Calculated properties

Formula & Space group & Case & Method & Remark & Result \\
\hline
tetragonal Cu4 P8 Si1 & #88 & evaluated at temperature T = 300 K & r²SCAN & - & lattice thermal conductivity 1.1 W/(m·K); isotopically pure lattice thermal conductivity 1.1 W/(m·K); phonon thermal conductivity for a grain size of 100 nm 0.83 W/(m·K); lattice heat diffusivity 0.52 mm²/s; isochoric heat capacity per unit volume 2.18 MJ/(m³ K); heat-capacity-weighted anharmonic phonon linewidth as a percentage of frequency 4.1 \\
orthorhombic Gd1 S3 Sc1 & #62 & evaluated at temperature T = 300 K & r²SCAN & - & ω at 50% κ$_{ph}$ accumulation 46 cm⁻¹; ω at 90% κ$_{ph}$ accumulation 224 cm⁻¹ \\
monoclinic Ag1 Ga1 S1 Te1 & #9 & n-type carriers & r2SCAN + spin-orbit coupling & - & 600 K Seebeck coefficient when doped to 1e+18 carriers per cubic centimeter -331 μV K⁻¹; 600 K Seebeck coefficient when doped to 1e+19 carriers per cubic centimeter -153 μV K⁻¹; 600 K Seebeck coefficient when doped to 1e+20 carriers per cubic centimeter -49 μV K⁻¹ \\
Cs2LiGaF6 & P-3m1 & - & r²SCAN & - & average self-force constant of Cs 34 N/m; average self-force constant of Li 62 N/m; average self-force constant of Ga 391 N/m; average self-force constant of F 105 N/m \\
tetragonal Ag2 Ba1 Ge1 S4 & #121 & n-type carriers & r2SCAN + spin-orbit coupling & - & maximum power factor per unit relaxation time (PF/τ) for Seebeck magnitudes ≥ 100 μV/K at 600 K 5.6 ×10¹⁰ W/(m K² s); maximum power factor per unit relaxation time (PF/τ) for Seebeck magnitudes ≥ 100 μV/K at 900 K 11 ×10¹⁰ W/(m K² s) \\
Ta2O5 & Pmmn & at 300 K & r²SCAN & - & median phonon mean free path for heat conduction 16 nm; v$_{median}$ of heat-carrying phonons 4.1 km/s; κ-weighted median phonon relaxation time 4.1 ps \\
monoclinic Cu2 F8 Zn1 & #14 & evaluated at temperature T = 300 K & r²SCAN & - & lattice thermal conductivity 1.9 W/(m·K); isotopically pure lattice thermal conductivity 1.9 W/(m·K); phonon thermal conductivity for a grain size of 100 nm 1.6 W/(m·K); lattice heat diffusivity 0.66 mm²/s; isochoric heat capacity per unit volume 2.84 MJ/(m³ K); heat-capacity-weighted anharmonic phonon linewidth as a percentage of frequency 4.2 \\
monoclinic Ag1 B1 O6 Si2 & #15 & evaluated at temperature T = 600 K & r²SCAN & - & median heat-carrier speed in the least thermally conductive direction 1.8 km/s; κ-weighted median phonon lifetime for transport along the least conductive direction 0.41 ps \\
Mn2IrS4 & P4122 & - & r²SCAN & - & rms atomic displacement of manganese per Cartesian direction at 298 K 0.092 angstrom; rms atomic displacement of iridium per Cartesian direction at 298 K 0.069 angstrom; rms atomic displacement of sulfur per Cartesian direction at 298 K 0.085 angstrom \\
monoclinic Mg2 O3 Zn1 & #9 & - & r²SCAN & - & formation enthalpy -2.43 eV atom⁻¹ \\
Ba2GaSbO & P21/m & - & r2SCAN + spin-orbit coupling & The undoped crystal's own electrons and holes change the coefficient by 10 μV/K or more up to 10¹⁹ per cm³ at 600 K and up to 10²⁰ at 900 K, and the second set's often at heavier doping and lower temperature too. Those values, of which some even have their sign reversed, hang on the gap, and on giving electrons and holes the same relaxation time. r2SCAN usually makes a gap too narrow. HSE06 gives these bands a gap of 0.51 eV & intrinsic Seebeck coefficient at 300 K with DOS scattering -575 μV K⁻¹; intrinsic Seebeck coefficient at 600 K with DOS scattering -303 μV K⁻¹; intrinsic Seebeck coefficient at 900 K with DOS scattering -209 μV K⁻¹ \\
trigonal P2 Pd3 S2 Se6 & #164 & positive charge carriers (holes) & r2SCAN + spin-orbit coupling & The undoped crystal's own electrons and holes change the coefficient by 10 μV/K or more up to 10¹⁸ per cm³ at 900 K, and the second set's often at heavier doping and lower temperature too. Those values hang on the gap, and on giving electrons and holes the same relaxation time. r2SCAN usually makes a gap too narrow. HSE06 gives these bands a gap of 2.07 eV & 600 K Seebeck coefficient when doped to 1e+18 carriers per cubic centimeter 686 μV K⁻¹; 600 K Seebeck coefficient when doped to 1e+19 carriers per cubic centimeter 488 μV K⁻¹; 600 K Seebeck coefficient when doped to 1e+20 carriers per cubic centimeter 296 μV K⁻¹; 600 K Seebeck coefficient when doped to 1e+21 carriers per cubic centimeter 132 μV K⁻¹ \\
tetragonal Ba1 Sr1 Te4 & #125 & - & r2SCAN+rVV10 & - & rms atomic displacement of barium per Cartesian direction at 0 K 0.042 angstrom; rms atomic displacement of strontium per Cartesian direction at 0 K 0.047 angstrom; rms atomic displacement of tellurium per Cartesian direction at 0 K 0.043 angstrom \\
rhombohedral B2 Mg1 O6 Pt1 & #148 & n-type carriers & r2SCAN + spin-orbit coupling & - & 900 K Seebeck coefficient when doped to 1e+18 carriers per cubic centimeter -869 μV K⁻¹; 900 K Seebeck coefficient when doped to 1e+19 carriers per cubic centimeter -671 μV K⁻¹; 900 K Seebeck coefficient when doped to 1e+20 carriers per cubic centimeter -472 μV K⁻¹; 900 K Seebeck coefficient when doped to 1e+21 carriers per cubic centimeter -273 μV K⁻¹ \\
tetragonal Al1 Bi1 Co2 Nb2 & #122 & evaluated at temperature T = 600 K & r²SCAN & - & median phonon mean free path for heat conduction 40 nm; v$_{median}$ of heat-carrying phonons 2.8 km/s; κ-weighted median phonon relaxation time 12 ps \\
β1-NiZn & P4/mmm & - & r²SCAN & - & relative change in cell parameter a (%) for a relative volume change of 1% 0.32; per cent change in c-axis length for a unit-cell volume change of 1 per cent 0.36 \\
dorallcharite (TlFe$_3$(SO$_4$)$_2$(OH)$_6$) & - & evaluated at temperature T = 300 K & r2SCAN+U & - & percentage ratio of third-order to harmonic forces under classical thermal sampling 16; 4ph percentage of the scattering rate of heat-carrying modes 19; percentage of lattice thermal conductivity from wave-like tunnelling 27 \\
monoclinic S1 Se3 Sn4 & #6 & - & r²SCAN & signs depend on the cell's orientation & NLO coefficient d12 -11.2 pm/V; NLO coefficient d33 -8.05 pm/V; NLO coefficient d32 3.15 pm/V; NLO coefficient d13 -2.90 pm/V; NLO coefficient d11 -2.72 pm/V; NLO coefficient d31 0.25 pm/V \\
triclinic Ba2 S6 Se1 & #2 & - & r2SCAN and r2SCAN+rVV10 & - & static dielectric constant 11.6 \\
monoclinic Ca5 O6 Zn1 & #12 & - & r²SCAN & - & calculated bandgap energy 4.18 eV \\
rhombohedral Mg4 Se5 Zn1 & #160 & positive charge carriers (holes) & HSE06 + spin-orbit coupling & - & 900 K Seebeck coefficient when doped to 1e+18 carriers per cubic centimeter 654 μV K⁻¹; 900 K Seebeck coefficient when doped to 1e+19 carriers per cubic centimeter 457 μV K⁻¹; 900 K Seebeck coefficient when doped to 1e+20 carriers per cubic centimeter 270 μV K⁻¹; 900 K Seebeck coefficient when doped to 1e+21 carriers per cubic centimeter 136 μV K⁻¹ \\
monoclinic Cr3 Ni1 O16 P4 & #6 & - & r2SCAN+U and HSE06 & - & C$_{44}$ 68.8 GPa; C$_{55}$ 59.8 GPa; C$_{66}$ 57.9 GPa; C$_{15}$ 1.1 GPa; C$_{25}$ -0.2 GPa; C$_{35}$ 5.9 GPa \\
trigonal Cd2 Na14 O9 & #147 & positive charge carriers (holes) & r2SCAN + spin-orbit coupling & The holes are so heavy that they may hop rather than move in bands, which the calculation assumes & 600 K Seebeck coefficient when doped to 1e+18 carriers per cubic centimeter 916 μV K⁻¹; 600 K Seebeck coefficient when doped to 1e+19 carriers per cubic centimeter 718 μV K⁻¹; 600 K Seebeck coefficient when doped to 1e+20 carriers per cubic centimeter 520 μV K⁻¹; 600 K Seebeck coefficient when doped to 1e+21 carriers per cubic centimeter 322 μV K⁻¹ \\
cubic Gd2 O7 Sn2 & #227 & - & r²SCAN & - & size of the spin moment per gadolinium atom with spin-orbit interaction included 6.82 Bohr magnetons \\